Task: estimate the r2SCAN+rVV10 result for the Yb<sub>3</sub>SiO(0 1 2) surface (Pnma).
Answer: specific surface energy 1.4 J/m^2